First-principles data

crystal & symmetry & method & result & experimental value \\
\hline
triclinic CoPuO$_4$(OH)$_2$ & P$\bar{1}$, no. 2 & r2SCAN+U & calculated least direct gap 1.45 eV; calculated band gap with spin-orbit coupling 1.09 eV & - \\
monoclinic Cu$_2$TiTe$_3$ & C2/m, no. 12 & DFT-r2SCAN & electrons per atom (filled shells, Te 5p) 4.5; band centre from the Fermi level (filled shells, Te 5p) -3.30 eV & - \\
rhombohedral Nb$_2$Be$_{17}$ & R$\bar{3}$m, no. 166 & DFT-r2SCAN & mean Bader basin volume (Nb) 15.5 Å³; mean Bader basin volume (Be) 4.1 Å³ & - \\
monoclinic Sr$_2$PdCu & P2$_1$/m, no. 11 & DFT-r2SCAN & shear modulus 18.9 GPa; Young's modulus 48.1 GPa; Poisson ratio 0.27; density 5.17 g/cm³; hydrostatic bulk modulus 34.7 GPa; universal anisotropy index 0.37 & - \\
orthorhombic Ni$_6$Rh$_5$Cu & Cmmm, no. 65 & DFT-r2SCAN & nearest neighbours (Ni–Cu) 2.56 Å; nearest neighbours (Ni–Rh) 2.56 Å & - \\
tetragonal CaTeO$_4$ & I4$_1$/a, no. 88 & r2SCAN shifted to the HSE06 gap & refractive index at 589 nm (across c) 1.93; refractive index at 589 nm (along c) 1.90 & - \\
rhombohedral SrMg$_4$AgIn$_2$ & R$\bar{3}$m, no. 166 & DFT-r2SCAN & width of hyperbolic range 0.00 eV; mean interband ε2 from 800 to 2500 nm 44 & - \\
cubic La$_6$Mg$_4$Pd$_{13}$ & Im$\bar{3}$m, no. 229 & DFT-r2SCAN & colour CIELAB (L*) 77; colour CIELAB (a*) -3; colour CIELAB (b*) 8; colour CIELAB (C*) 8 & - \\
monoclinic TaF$_5$ & C2/m, no. 12 & r2SCAN+rVV10 & shear modulus 17.2 GPa; Young's modulus 40.0 GPa; Poisson ratio 0.16; density 5.77 g/cm³; hydrostatic bulk modulus 19.5 GPa; universal anisotropy index 0.28 & density = 4.981 g/cm³ \\
SrRuO4 & I41/amd & DFT-r2SCAN & nearest neighbours (Ru–O) 1.77 Å; nearest neighbours (Sr–O) 2.53 Å & - \\
trigonal Pt$_3$Ag$_2$ & P$\bar{3}$m1, no. 164 & DFT-r2SCAN & electrons per atom (filled shells, Pt 5d) 9.0; band centre from the Fermi level (filled shells, Pt 5d) -2.86 eV; electrons per atom (filled shells, Ag 4d) 9.8; band centre from the Fermi level (filled shells, Ag 4d) -4.43 eV & - \\
monoclinic C$_7$H$_{11}$N$_3$O & P2$_1$/m, no. 11 & r2SCAN+rVV10 & nearest neighbours (C–H) 1.08 Å; nearest neighbours (C–N) 1.19 Å; nearest neighbours (C–O) 1.21 Å & - \\
tetragonal Ba$_2$ThHfO$_6$ & I4/m, no. 87 & DFT-r2SCAN & calculated least direct gap with spin-orbit coupling 4.76 eV & - \\
triclinic Gd$_3$CBr$_5$ & P$\bar{1}$, no. 2 & r2SCAN+rVV10 & mean Bader charge (Gd) 1.70 e; mean Bader charge (C) -1.48 e; mean Bader charge (Br) -0.73 e & - \\
tetragonal TiPt$_2$Zn & I4/mmm, no. 139 & DFT-r2SCAN & mean Bader charge (Ti) 1.60 e; mean Bader charge (Pt) -1.00 e; mean Bader charge (Zn) 0.41 e & - \\
trigonal CsNiRuCl$_6$ & P312, no. 149 & r2SCAN+U+rVV10 & net moment 0.00 μB per atom & - \\
tetragonal LiPd$_6$Bi & P4/mmm, no. 123 & DFT-r2SCAN & unscreened plasma energy of free electrons 3.82 eV; least unscreened plasma energy over polarisations 3.76 eV; plasmonic quality −ε1/ε2 at 633 nm 0.30; sunlight absorbed by an opaque piece 36 %; daylight through a 10 nm film 19 %; width of hyperbolic range 0.00 eV & - \\
Y6In5Ga & Cmmm & DFT-r2SCAN & plasma frequency 3.51 eV; rms Fermi velocity 5.17 ×10⁵ m/s; resistivity times mean free path 23.2 ×10⁻¹⁶ Ω m²; lowest plasma frequency 3.38 eV; highest plasma frequency 3.61 eV; resistivity times mean free path along best axis 21.9 ×10⁻¹⁶ Ω m² & - \\
tetragonal MoRhPdPt & P4mm, no. 99 & DFT-r2SCAN & mean interband ε2 from 800 to 2500 nm 58 & - \\
tetragonal CuAu$_9$In$_2$ & P4/mmm, no. 123 & DFT-r2SCAN & quadrupole coupling size (In) 6.34 MHz; highest NQR line (In) 1.06 MHz & - \\
Ba2CdZnO2Se2 & P3m1 & DFT-r2SCAN & electrons per atom (filled shells, Ba 5p) 5.9; band centre from the valence band top (filled shells, Ba 5p) -10.97 eV; electrons per atom (filled shells, Cd 4d) 10; band centre from the valence band top (filled shells, Cd 4d) -7.35 eV; electrons per atom (filled shells, Zn 3d) 10; band centre from the valence band top (filled shells, Zn 3d) -5.67 eV & - \\
rhombohedral Na$_4$ScPu$_3$Se$_8$ & R$\bar{3}$m, no. 166 & r2SCAN+rVV10 & volume 25.4 Å³ per atom & - \\
orthorhombic NaNpO$_2$(CO$_3$) & Pmn2$_1$, no. 31 & r2SCAN+U & field gradient Vzz (Na) -0.81 ×10²¹ V/m²; field gradient's asymmetry (Na) 0.38; quadrupole coupling size (Na) 2.05 MHz; highest NQR line (Na) 1.05 MHz; field gradient Vzz (C) 2.81 ×10²¹ V/m²; field gradient's asymmetry (C) 0.09 & - \\
orthorhombic Cu$_3$I$_2$Cl & Imm2, no. 44 & DFT-HSE06 & calculated band gap 2.47 eV & - \\